DFT results

| Compound | Symmetry | Case | Functional | Remark | Result |
|---|---|---|---|---|---|
| V2SiO5 | No. 2 | (101) surface | r²SCAN | - | surface formation energy 1.3 J m-2 |
| MgHgO2 | No. 166 | - | r2SCAN with independent particles and HSE06's gap, where absorption reaches 1 per μm | by direct transitions alone, 0.72 eV above the indirect gap | photon energy at α = 1 × 10⁴ cm⁻¹ 3.86 eV |
| LiCaLuMg13Se15S | No. 160 | - | r²SCAN | - | net magnetic moment μ 0.0 μB per atom |
| Ga2GeO5 | No. 2 | - | HSE | - | BTE-calculated a-axis lattice thermal conductivity κL at T = 300 K at the HSE06 level 9.29 W m⁻¹ K⁻¹; κL along b at 300 K (BTE, HSE06) 7.64 W m⁻¹ K⁻¹; phonon thermal conductivity along c at 300 K from Boltzmann transport calculations with the HSE06 hybrid functional 9.35 W m⁻¹ K⁻¹; Λ at κ_cum/κL = 0.5 (HSE06 phonon BTE, 300 K) 86.4 nm; average isotopically pure lattice thermal conductivity at 300 K (BTE, HSE06) 8.70 W m⁻¹ K⁻¹; 4ph share of the total scattering rate of heat-carrying phonons at 300 K (HSE06 phonon BTE) 4.3 % |